Calculated properties

formula; symmetry; system; measured; method; remark; result
rhombohedral Li5NCl2; R-3m; -; -; DFT-HSE06; -; calculated smallest valence-to-conduction band separation at the same k-point 3.17 eV
tetragonal AlMg2AgS4; I-42m; -; -; r2SCAN's bands fitted to HSE06's (with spin-orbit coupling); -; HSE06 band gap of the underlying bands, including spin–orbit coupling 3.54 eV
orthorhombic AlFeSi; Cmce; double counting: fixed, bands: r2scan, kelvin: 600; -; r2SCAN+DMFT at 600 K with a fixed double counting; -; "relative change in resistivity for a tenfold reduction in the assumed scattering rate 23 %; paramagnetic DMFT electronic thermal conductivity at 600 K 8.3 W m-1 K-1"
tetragonal Rh5ZrY4; P4/mmm; -; -; DFT-r2SCAN; -; B0 126 GPa
cubic Al6Cd4O12Te(1 0 0) surface; I-43m; -; -; DFT-r2SCAN; perhaps lowered by a distortion; E_surf 1.63 J/m^2
orthorhombic Mn2TaB4; Immm; -; -; DFT-r2SCAN; -; "imaginary part of the interband dielectric function averaged over 800–2500 nm 33.4; mean absorption cross section per unit volume of a small sphere in water at wavelengths from 700 to 1350 nm 4.4 μm² per μm³; mean absorption cross section per unit volume of a small sphere in water at wavelengths from 400 to 700 nm 14.0 μm² per μm³"
tetragonal lead bismuth oxyiodide; I4mm; -; -; DFT-HSE06; -; calculated smallest valence-to-conduction band separation at the same k-point 3.09 eV
monoclinic NiCu2O2; C2/c; -; -; r2SCAN+U; -; "ρ_calc 5.77 g/cm³; E_hull (compound itself excluded from the hull) 168 meV/atom"
monoclinic antimony(III) sulfide; P21/c; -; Sb2S3 (stibnite, Pnma): band gap 1.72 eV; r2SCAN+rVV10; -; calculated Eg 1.77 eV
Mg2Ga2SeS4; P-3m1; -; -; r2SCAN+rVV10; -; "ρ_calc 3.54 g/cm³; E_hull (compound itself excluded from the hull) 42 meV/atom; cohesive energy 3.91 eV atom⁻¹"
rhombohedral Y2SiI2; R-3m; -; -; r2SCAN+D4; -; "ρ_calc 4.66 g/cm³; E_hull (compound itself excluded from the hull) -32 meV/atom"
MgZn3Se4; I-42m; -; -; r2SCAN+rVV10; -; phonon thermal conductivity κph in the direction where it is highest, from the Boltzmann equation with r2SCAN at room temperature 13.09 W m-1 K-1
rhombohedral Mo3Nb4Ti(11-26) surface; R-3m; -; -; DFT-PBEsol; -; WF 3.82 eV
Ca5Ta4O15; P-3c1; (0001) surface; -; DFT-r2SCAN; -; E_surf 0.84 J/m^2
NaAlO2; Pna21; (110) surface; -; DFT-r2SCAN; may be polar; E_surf 1.54 J/m^2
tetragonal SnNi2Er2; P4/mbm; -; -; DFT-PBEsol; 4f moments left out; magnetization M 0.00 μ_B/atom
trigonal NbTi2O6; P-31m; -; -; r2SCAN+rVV10; -; V/N 10.6 Å³ per atom
trirutile nickel(II) antimonate; -; -; -; r2SCAN with the gap of HSE06, with independent particles; -; "imaginary refractive index k of the film at 248 nm 0.35; film RI at 248 nm 2.38"
orthorhombic Nb3Sc2Ge3; Amm2; -; -; DFT-r2SCAN; -; magnetization M 0.00 μ_B/atom
rhombohedral VTiC2; R-3m; -; -; DFT-r2SCAN; -; "phonon-limited resistivity at room temperature along the most conductive direction (r2SCAN) 25.00 μΩ cm; ratio of the largest to the smallest principal resistivity calculated with r2SCAN 1.17; Ziman resistivity ρe-ph at T = 77 K (r²SCAN) 1.88 μΩ cm; temperature coefficient of resistivity (TCR) due to electron-phonon scattering at room temperature 0.464 % per K; τ_Drude (300 K, r2SCAN) 7.5 fs; plasma energy ħω_p (r2SCAN) 4.84 eV"
orthorhombic CuHo2KSe4(1 3 0) surface; Cmcm; -; -; DFT-r2SCAN; 4f levels left out; IP 4.52 eV
cubic Sc2MgO4; Fd-3m; -; -; DFT-r2SCAN; -; ΔEf -3.57 eV atom⁻¹
Gd3CuO6; P-1; -; -; PBEsol, harmonic; -; "lowest non-acoustic phonon frequency at Γ using the PBEsol functional (negative values denote imaginary modes) 70 cm⁻¹; highest zone-centre vibrational frequency in PBEsol neglecting LO–TO splitting 624 cm⁻¹; lowest cell-doubling zone-boundary phonon frequency from PBEsol (imaginary frequencies given as negative) -37 cm⁻¹; PBEsol frequency of the most unstable phonon mode (negative, or 0 if no mode is unstable) -37 cm⁻¹; PBEsol highest phonon frequency ω_max 645 cm⁻¹"
orthorhombic TiGeO4; Cmmm; -; -; r2SCANh; -; static dielectric constant 48.0